Simulation summary

| Crystal | Symmetry | Theory | Formation energy from the elements [eV/atom] |
|---|---|---|---|
| VW2Al8 | C2/m | r2SCAN | -0.23 |
| ordered HfPtSn0.5Ge0.5 | Pm | r2SCAN | -1.06 |
| Cs2Mn3InF12 | R-3m | r²SCAN+U | -2.97 |
| RhNb3S6 | P-1 | r2SCAN | -1.10 |
| BaMg2RhIn | P4/mmm | r2SCAN | -0.42 |
| W2Ga2Al7 | C2/m | r2SCAN | -0.06 |
| CsAg2Sc3Se6 | C2/m | r²SCAN+rVV10 | -1.49 |
| Pd2TiIn | P63/mmc | r2SCAN | -0.56 |
| VSe2 | P-6m2 | r²SCAN+rVV10 | -0.85 |
| hexagonal perovskite Ba3YbRu2O9 | - | r2SCAN | -2.46 |
| LaNi6Sn6 | Immm | r2SCAN | -0.23 |
| BaNiRuGe2 | I-4m2 | r2SCAN | -0.52 |
| Ti3GaC | C2/m | r2SCAN | -0.68 |
| ordered Ba0.5Sr0.5Te0.5S0.5 | R3m | r²SCAN+rVV10 | -2.23 |
| K2BiGaI6 | R3 | r²SCAN+rVV10 | -0.92 |
| NbRu2Au | P4/mmm | r2SCAN | -0.14 |
| NbP2S8 | P-4n2 | r2SCAN | -0.54 |
| ZnGa3As4 | I-42m | r2SCAN | -0.34 |
| LaRh6Sn4 | P-6m2 | r2SCAN | -0.59 |
| FePdPtAg | P4mm | r2SCAN | -0.18 |
| Rb5Pu2F12 | C2/m | r2SCAN | -3.48 |
| Zr2MnRh | P4/mmm | r2SCAN | -0.44 |
| Sc2Hf2Ag | I4/mmm | r2SCAN | -0.06 |
| Cu2RhTeO6 | P-1 | r2SCAN | -0.81 |